{"formula": "CH3 on Me-amd-precovered Ru(0001) (3.1 Me-amd/nm²)", "case": "1.59 nm² cell, Me-amd: N,N'-dimethylacetamidinate", "xc": "rev-vdW-DF2", "remark": "this method missed its lab check on clean surfaces", "surface binding energy of the adsorbate, E_b (negative if bound) [eV]": -1.89}